At the AM05 level, Ta3HfC2 (space group P6_3/mmc, #194) shows a formation energy of -0.5 eV per atom.

At the PET-MAD-S 1.6 (machine-learned potential) level, ordered GaAs0.2Sb0.8 (space group R3m, #160) (remark: without LO-TO splitting) shows a highest zone-center phonon of 256 cm⁻¹.

At the r²SCAN+D3(BJ) level, ordered ZrSe1.5Te0.5 (space group Cm, #8) ((100) in-plane biaxial strain of -0.5%) (remark: doubtful) shows a density of states within about 0.2 eV of the Fermi level of 0.041 states/eV per atom.

According to HSE06, MgCdZn2O4 (space group Ima2) (remark: doubtful: it includes the strain energy of another functional's geometry) has an energy relative to the Pm order of -0.672 meV/atom.